formula  system  theory  remark  activation energy from the local Arrhenius slope for gaseous product desorption at 250 °C [eV]  log10 of the rate coefficient for desorption of the gaseous product in s⁻¹ at 250 °C
amorphous SiO2 with 4.1 OH per nm²  reaction [C2H2N3]* + Ru(EtCp)2 → EtCp* + [C2H2N3]Ru(EtCp) (Ru(EtCp)2 = bis(ethylcyclopentadienyl)ruthenium) at a full inhibitor layer of 1,2,4-triazole (bound by triazole + OH* → C2H2N3* + H2O; 3.4 per nm²), 1.45 nm² cell, gas at 10 Pa  transition-state theory on HSE06-D3(BJ)//r2SCAN+rVV10  not checked against measurements; one patch of a glass that a learned potential made; the by-product is still bonded; the slab has a lower form; with estimated vibrations  0.95  10.1